DFT-r2SCAN run on hexagonal NbVNi6 (space group P-6m2) finished: electronic density of states near the Fermi level (within about 0.4 eV) = 0.728 states/eV per atom, shear modulus (VRH average) = 101.1 GPa, isotropic Young's modulus in the Voigt–Reuss–Hill (VRH) scheme = 265.0 GPa, VNi3–NbNi3 mixing energy (P63/mmc endmembers as reference) = 15.00 meV/atom, Poisson's ratio (Hill) = 0.311, polycrystalline P-wave velocity = 6.404 km/s
DFT-r2SCAN run on monoclinic TaRh (space group P2_1/m) finished: electronic density of states near the Fermi level (within about 0.4 eV) = 0.668 states/eV per atom
DFT-PBEsol run on Ba3Zn4Ge2 (space group C2/m), neutral Ge vacancy, 27-atom cell (remark: doubtful: the average over energy may be far from the value at the Fermi level itself, and can even change the other way) finished: electronic density of states near the Fermi level (within about 0.4 eV) = 0.670 states/eV per atom
DFT-r2SCAN run on Nb2RuIr9 (space group P4/mmm) finished: electronic density of states near the Fermi level (within about 0.4 eV) = 0.689 states/eV per atom
DFT-r2SCAN run on orthorhombic NbW3S2Se6 (space group Imm2), Ga-for-W substitution (Ga_W) (next to 6 Se), on 1 of 6 sublattice sites finished: electronic density of states near the Fermi level (within about 0.4 eV) = 0.459 states/eV per atom
HSE12s run on tetragonal NbPd2Al (space group P4/mmm) (remark: doubtful: the average over energy may be far from the value at the Fermi level itself, and can even change the other way) finished: electronic density of states near the Fermi level (within about 0.4 eV) = 0.494 states/eV per atom
DFT-PBEsol run on Sc3RuRh2Ga3 (space group P-62m), neutral Sc vacancy, 27-atom cell finished: electronic density of states near the Fermi level (within about 0.4 eV) = 0.672 states/eV per atom
HSE03 run on cubic IrPtCuAl (space group F-43m) (remark: doubtful) finished: electronic density of states near the Fermi level (within about 0.4 eV) = 0.263 states/eV per atom
DFT-HSE06 run on monoclinic Sr2Pt4Si3 (space group C2), neutral Sr-on-Pt antisite defect (Sr_Pt) (4-fold site), 36 atoms per supercell (remark: doubtful: the cells may differ in a second way, such as a distortion that only some of them made, so their differences needn't come from the stated change) finished: electronic density of states near the Fermi level (within about 0.4 eV) = 0.359 states/eV per atom
r²SCAN+D3(BJ)-ATM run on triclinic Ta3WTi2C6 (space group P-1), neutral vacancy on the Ta sublattice (V_Ta) (site 1 of 2), 24 atoms per supercell finished: electronic density of states near the Fermi level (within about 0.4 eV) = 0.261 states/eV per atom
DFT-r2SCAN run on orthorhombic Sr4Ni2Pt6Si3Ge5 (space group Fmm2) finished: electronic density of states near the Fermi level (within about 0.4 eV) = 0.494 states/eV per atom, Sr2NiPt3Si4–Sr2NiPt3Ge4 mixing energy (P-4m2 endmembers as reference) = -0.177 meV/atom
optPBE-vdW run on YScInAl (space group P4mm), Cd substituting for In, 1 in 8 finished: electronic density of states near the Fermi level (within about 0.4 eV) = 0.634 states/eV per atom
DFT-r2SCAN run on triclinic W2MoCrC3N (space group P1) (remark: doubtful: the cells may be in different spin or electronic states, so their differences needn't come from the stated change) finished: electronic density of states near the Fermi level (within about 0.4 eV) = 0.265 states/eV per atom, W2MoCrN4–W2MoCrC4 mixing energy (P-62m endmembers as reference) = -39.74 meV/atom
optPBE-vdW run on Rb2WF4Cl2 (space group C2/m) finished: electronic density of states near the Fermi level (within about 0.4 eV) = 0.773 states/eV per atom
r²SCAN+SOC run on rhombohedral Ag5Cu3 (space group R-3m) finished: electronic density of states near the Fermi level (within about 0.4 eV) = 0.273 states/eV per atom
optPBE-vdW run on tetragonal VPd2NiGe2 (space group P-4m2), neutral Pd-on-vanadium antisite defect (Pd_V), 24 atoms per supercell finished: electronic density of states near the Fermi level (within about 0.4 eV) = 0.769 states/eV per atom, spin polarisation in the vicinity of the Fermi level = -6.91 %, total magnetic moment per cell = 6.142 μ_B, largest atomic spin magnetic moment = 1.506 μ_B
optB88-vdW run on YIr6Ge3Si (space group P-6m2), neutral Si-on-Ge antisite, 33-atom cell finished: electronic density of states near the Fermi level (within about 0.4 eV) = 0.362 states/eV per atom
SCAN+rVV10 run on orthorhombic Sr3Sn5 (space group Cmcm) finished: electronic density of states near the Fermi level (within about 0.4 eV) = 0.390 states/eV per atom
DFT (LDA) run on tetragonal Mg5Sc4 (space group I4/mmm) finished: electronic density of states near the Fermi level (within about 0.4 eV) = 0.971 states/eV per atom
DFT-r2SCAN run on monoclinic Ca2Mg9La (space group C2/m), Cu-for-Mg substitution (Cu_Mg) (site 3 of 3), on 1 of 27 sublattice sites finished: electronic density of states near the Fermi level (within about 0.4 eV) = 0.615 states/eV per atom
DFT-r2SCAN run on orthorhombic Ti2SiGe (space group Pmmm) finished: electronic density of states near the Fermi level (within about 0.4 eV) = 0.565 states/eV per atom
r²SCAN+D3(BJ) run on monoclinic PdTa2S4TeSe (space group Cm) finished: electronic density of states near the Fermi level (within about 0.4 eV) = 0.140 states/eV per atom, PdTa2S4Se2–PdTa2S4Te2 mixing energy (C2/m endmembers as reference) = -1.109 meV/atom
DFT-PBEsol run on Sc2NbPt9 (space group P4/mmm), Lu substituting for Sc, 1 in 4 finished: electronic density of states near the Fermi level (within about 0.4 eV) = 0.399 states/eV per atom
DFT-PBEsol run on rhombohedral KTiS2 (space group R3m), neutral vacancy on the Ti sublattice (V_Ti), 28 atoms per supercell finished: electronic density of states near the Fermi level (within about 0.4 eV) = 0.385 states/eV per atom